crystal; symmetry; system; functional; remark; result
monoclinic Rb2CaSn2Se4; C2/m; (010) slab, 8.3 Å thick layer; HSE12; -; calculated band gap E_g 1.96 eV
Pd2TeSe6; P-31m; (0001) surface, 9.7 Å film; HISS; doubtful: it includes the strain energy of another functional's geometry; surface energy σ 0.03 J m-2
Sc6In2N; Fm-3m; (111) surface, 10.3 Å film; r²SCAN+SOC; -; calculated band gap E_g 0.00 eV
chalcopyrite MgSiAs2; -; -; r2SCAN meta-GGA; -; "Hill shear modulus 32.60 GPa; E_VRH 84.03 GPa; stiffness matrix element C11 106.7 GPa; stiffness matrix element C12 46.20 GPa; stiffness matrix element C13 54.62 GPa; stiffness matrix element C33 77.60 GPa"
GdFe2B2; I4/mmm; -; r2SCAN meta-GGA; -; atomic volume 12.5 Å3/atom
cubic Laves phase ScCo2; -; neutral missing Sc atom, 24 atoms per supercell; DFT-LDA; -; "density of electronic states g(E) within roughly 0.4 eV on either side of the Fermi level 1.408 states/eV per atom; electron spin polarization in an energy window around E_F -36.87 %; total magnetic moment per cell 10.57 Bohr magnetons; max. atomic spin moment m_s 0.876 Bohr magnetons"
monoclinic KBiO2; C2/c; (100) slab, 12.8 Å thick layer; mTASK; -; calculated band gap E_g 3.40 eV
triclinic MnCr2Se4; P-1; neutral interstitial H atom, 28 atoms per supercell; TASK; -; "total magnetic moment per cell 1 Bohr magnetons; max. atomic spin moment m_s 4.332 Bohr magnetons"